First-principles data

DFT-r2SCAN predicts that a Zn atom (bonded to 3 O; 3.46 Å from the defect) at interstitial H (charge -1; as H on metal; nearest metals In at 1.7 Å, Zn at 3.0 Å, Ga at 3.2 Å, Zn at 3.4 Å and Zn at 3.5 Å) in amorphous phase of InGaZnO₄ (270 K/ps quench) (remark: such values missed their lab check; a learned potential made the glass; usually not the lowest form at this charge) has a nuclear quadrupole coupling constant C_Q of ⁶⁷Zn of 55.8 MHz and a ηQ of 0.30.